| Crystal | System | Theory | Remark | Log10 of the uptake rate on W(110) over that on Si3N4 (150 °C) | Log10 of the uptake rate on W(110) over that on Si3N4 (250 °C) |
|---|---|---|---|---|---|
| clean W(110) vs. a-Si3N4, σ(NH2) = 4.3 nm⁻², σ(NH) = 4.3 nm⁻² | initial uptake of Mo(CO)6 after the inhibitor trichloro(propyl)silane (100 Pa; a full layer wherever it stays), under 10 Pa of precursor | transition-state theory on optB88-vdW//r²SCAN+rVV10 (no better than guessing on published processes) | r2SCAN+rVV10 missed its lab check on sticking probabilities; first steps on ideal surfaces, not a film's selectivity; one patch of a glass that a learned potential made; the slab has a lower form; this approach missed its lab check on selectivity; uptake on Si3N4 may be too low; uptake on W(110) is rough | 24.7 | 20.8 |